Calculated properties

GGA-PBEsol run on LaAl₆ (space group P4/nbm) finished: density of electronic states g(E) within roughly 0.4 eV on either side of the Fermi level = 0.308 states/eV per atom
GGA-PBEsol run on Si₁₁C (space group Pm), +0.5% biaxial strain in the (001) plane finished: density of electronic states g(E) within roughly 0.4 eV on either side of the Fermi level = 0.071 states/eV per atom
r2SCAN+D3(BJ) run on TiNb₂N₃ (space group C2/m) finished: density of electronic states g(E) within roughly 0.4 eV on either side of the Fermi level = 0.419 states/eV per atom
GGA-PBEsol run on PdNi₇Si₈ (space group Cm), -3% biaxial strain in the (001) plane finished: density of electronic states g(E) within roughly 0.4 eV on either side of the Fermi level = 0.306 states/eV per atom, elastic strain energy = 21.49 meV atom⁻¹, mean biaxial stress (tension positive) = -9.334 GPa